Simulation summary

At the PBE0-D3(BJ)//ωB97X-D3(BJ) level, e + Hf(SiCl$_3$)Cl$_3$ → SiCl$_3$ + HfCl$_3$+ + 2e (dissociative ionization, gas phase) (remark: not checked against measurements) shows a thermochemical threshold energy at 0 K of 10.47 eV.

At the r²SCAN-D4//ωB97X-D3(BJ) level, the gas-phase dissociative electron attachment e⁻ + TaMeCl4 → TaCl4 + CH3⁻ (remark: not checked against measurements) shows a thermochemical threshold energy at 0 K of 2.39 eV.

At the CCSD(T)//ωB97X-D3(BJ) level, the gas-phase dissociative ionization e⁻ + SiMe2(CF3) → SiMe(CF3) + CH3⁺ + 2 e⁻ (remark: not checked against measurements) shows a thermochemical threshold energy at 0 K of 12.47 eV.

According to PBE0-D3(BJ)//ωB97X-D3(BJ), the gas-phase dissociative electron attachment e⁻ + NiI(NH2) → Ni(NH2)⁻ + I (remark: not checked against measurements; a ground state's spin is unsure) has a thermochemical threshold energy at 0 K of 2.32 eV.

According to B2GP-PLYP-D3(BJ)//ωB97X-D3(BJ), the gas-phase dissociative ionization e⁻ + Ti(SiMe3)Cl3 → Ti(SiMe3)Cl2 + Cl⁺ + 2 e⁻ (remark: not checked against measurements) has a thermochemical threshold energy at 0 K of 17.53 eV.

According to r²SCAN-D4//ωB97X-D3(BJ), the gas-phase dissociative electron attachment e⁻ + Ti(NEtMe)4 → Ti(NEtMe)3⁻ + NEtMe (remark: not checked against measurements) has a thermochemical threshold energy at 0 K of 3.15 eV.

At the r²SCAN-D4//ωB97X-D3(BJ) level, the gas-phase dissociative electron attachment e⁻ + PbBr → Pb⁻ + Br (remark: not checked against measurements) shows a thermochemical threshold energy at 0 K of 2.27 eV.

At the B2GP-PLYP-D3(BJ)//ωB97X-D3(BJ) level, the gas-phase dissociative ionization e⁻ + Si(nBu)F3 → SiF3 + nBu⁺ (rearranged) + 2 e⁻ (remark: not checked against measurements) shows a thermochemical threshold energy at 0 K of 11.19 eV.

According to B2GP-PLYP-D3(BJ)//ωB97X-D3(BJ), the gas-phase dissociative electron attachment e⁻ + HfMe2 → HfMe⁻ + CH3 (remark: not checked against measurements; the spin-orbit correction may lower a closed shell slightly too much) has a thermochemical threshold energy at 0 K of 2.99 eV.

According to CCSD(T)//ωB97X-D3(BJ), the gas-phase ion-pair formation e⁻ + AlCl(NHtBu) → Al(NHtBu)⁺ + Cl⁻ + e⁻ (remark: not checked against measurements) has a thermochemical threshold energy at 0 K of 7.67 eV.

At the r²SCAN-D4//ωB97X-D3(BJ) level, the gas-phase dissociative ionization e⁻ + WF5(OH) → WF5⁺ + OH + 2 e⁻ (remark: not checked against measurements) shows a thermochemical threshold energy at 0 K of 13.09 eV.

At the r²SCAN-D4//ωB97X-D3(BJ) level, e + AlH$_3$(PH$_3$) → PH$_3$ + AlH$_3$+ + 2e (dissociative ionization, gas phase) (remark: not checked against measurements) shows a thermochemical threshold energy at 0 K of 10.82 eV.